| crystal | space group | system | method | remark | γ_surf [J/m^2] |
|---|---|---|---|---|---|
| Pb2AcNaS4 | I4/mmm, #139 | (100) surface plane, 8.9 Å film | HSE | - | 0.35 |
| AlNi3U2 | P6_3/mmc, #194 | (10-10) surface plane, 8.9 Å film | GGA-PBEsol | - | 2.13 |
| CaPd2InGa | P4/nmm | (100) surface, 4.3 Å film | HSE | doubtful: it includes the strain energy of another functional's geometry | 0.91 |
| BaSbAs | P3m1, #156 | (11-20) surface plane, 14.4 Å film | DFT-LDA | doubtful: it includes the strain energy of another functional's geometry | 0.41 |
| HfAs | Cmcm, #63 | (010) surface plane, 9.7 Å film | HSE | doubtful: it includes the strain energy of another functional's geometry | 1.20 |
| Al4Pd5Ta | P4/mmm, #123 | (110) surface plane, 4.2 Å film | GGA-PBEsol | - | 1.66 |
| Zn2Hf3 | P4/mmm, #123 | (110) surface plane, 4.6 Å film | r²SCAN | - | 1.89 |
| PtCu3 | I4/mmm | (100) surface, 3.7 Å film | r²SCAN | - | 1.86 |
| Al2CoIr | P4/mmm, #123 | (110) surface plane, 4.1 Å film | GGA-PBEsol | - | 2.46 |
| Ca2Zn3 | Immm | (100) surface, 8.8 Å film | HSE | doubtful: it includes the strain energy of another functional's geometry | 0.81 |
| strontium selenite | P2_1/m, #11 | (001) surface plane, 18.7 Å film | PBEsol+D3(BJ) | doubtful: it includes the strain energy of another functional's geometry | 0.53 |
| NbNi2Al | P4/mmm | (110) surface, 9.8 Å film | r²SCAN | - | 2.14 |